{"formula": "Li₂Sc(HPO₄)(PO₄)", "sg": "P2₁", "xc": "r²SCAN", "atomic volume [Å^3/atom]": 11}
{"formula": "Ni₃Fe₂Sb(PO₄)₆", "sg": "R3", "xc": "r²SCAN+U", "atomic volume [Å^3/atom]": 12}
{"formula": "Li₂NiO₃", "sg": "C2/m", "xc": "r²SCAN+U", "atomic volume [Å^3/atom]": 8}
{"formula": "La5Ag4Zn", "sg": "P4/mmm", "xc": "r²SCAN", "atomic volume [Å^3/atom]": 28}
{"formula": "Mn₂SnS₆", "sg": "C2/m", "xc": "r²SCAN+rVV10", "atomic volume [Å^3/atom]": 20}
{"formula": "Rb₂CrBr₄Cl₂", "sg": "Cmme", "xc": "r²SCAN+U+rVV10", "atomic volume [Å^3/atom]": 29}
{"formula": "BaPu(BO₃)₂", "sg": "R3̄", "xc": "r²SCAN+U", "atomic volume [Å^3/atom]": 14}
{"formula": "LaMg₆Zn₂", "sg": "P4/mmm", "xc": "r²SCAN", "atomic volume [Å^3/atom]": 23}
{"formula": "La2NiP2", "sg": "P63/mmc", "xc": "r²SCAN", "atomic volume [Å^3/atom]": 22}
{"formula": "Sn3W(PO4)6", "sg": "R3", "xc": "r²SCAN", "atomic volume [Å^3/atom]": 14}
{"formula": "La₂MnO₆", "sg": "C2/c", "xc": "r²SCAN+U", "atomic volume [Å^3/atom]": 14}
{"formula": "TmCoGe2", "sg": "Cmcm", "xc": "r²SCAN", "atomic volume [Å^3/atom]": 17}
{"formula": "LaAu₂Ge", "sg": "P6₃/mmc", "xc": "r²SCAN", "atomic volume [Å^3/atom]": 23}
{"formula": "Ca₃PdGa₃Sn₂", "sg": "P6̄2m", "xc": "r²SCAN", "atomic volume [Å^3/atom]": 23}
{"formula": "La₃VO₅(OH)₃", "sg": "P2₁/m", "xc": "r²SCAN+U", "atomic volume [Å^3/atom]": 13}
{"formula": "PdPt₅Cu₄", "sg": "P4/mmm", "xc": "r²SCAN", "atomic volume [Å^3/atom]": 14}
{"formula": "GaUCl₅", "sg": "C2/c", "xc": "r²SCAN+U", "atomic volume [Å^3/atom]": 34}
{"formula": "Cs₂KPu₃O₁₂", "sg": "R3̄m", "xc": "r²SCAN+U", "atomic volume [Å^3/atom]": 18}
{"formula": "Hf₆CuBi₂", "sg": "P6̄2m", "xc": "r²SCAN", "atomic volume [Å^3/atom]": 22}
{"formula": "Ba₂MgBi₃", "sg": "Pnma", "xc": "r²SCAN+rVV10", "atomic volume [Å^3/atom]": 37}
{"formula": "Cs₃AgMg₂Br₈", "sg": "P3̄m1", "xc": "r²SCAN+rVV10", "atomic volume [Å^3/atom]": 36}
{"formula": "Ga4GeS4", "sg": "Pa-3", "xc": "r²SCAN", "atomic volume [Å^3/atom]": 21}
{"formula": "Ca₂Rh₃Si", "sg": "R3̄m", "xc": "r²SCAN", "atomic volume [Å^3/atom]": 17}
{"formula": "KZnScCl₆", "sg": "P3̄1c", "xc": "r²SCAN+rVV10", "atomic volume [Å^3/atom]": 27}